DFT results

## CuInP2S6-type monolayer of CuInP2Se6, relaxed from a polar start, dipole pointing up
DFT (r2SCAN) results
remark: the same calculation in r2SCAN+rVV10 missed its lab check; another form is lower than the polar one
height of the mobile cation above the layer's middle: 1.345 Å

## single CuInP2S6-type layer of CuInP2S6, with -4% strain applied biaxially, initialized polar and then relaxed, upward dipole
DFT (PBEsol) results
remark: the same calculation in r2SCAN+rVV10 missed its lab check
height of the mobile cation above the layer's middle: 1.374 Å